DFT results

Calculations on oxygen-vacancy–fluorine complex near the interface of an amorphous Al$_2$O$_3$ film on amorphous InGaZn$_4$O$_7$ (distance from interface 1 into the amorphous InGaZn$_4$O$_7$: 6.4 Å) with HSE06 (remark: one site in one model; shallow levels aren't counted) yield a stable charge across the gap of amorphous InGaZn4O7 of 1 e.